Calculated properties

We ran r2SCAN+U on Sr16V12O39 (P1, triclinic) and found that its formation energy is -3.0 eV per atom. When ZnMoN2 (P6_3mc, hexagonal) is calculated with DFT-r2SCAN, the formation energy is -0.4 eV per atom. We ran DFT-r2SCAN on MgGeTeO6 (P-31c, trigonal) and found that its formation energy is -1.8 eV per atom. We ran DFT-r2SCAN on Ba3GaGe3 (Imm2, orthorhombic) and found that its formation energy is -0.7 eV per atom.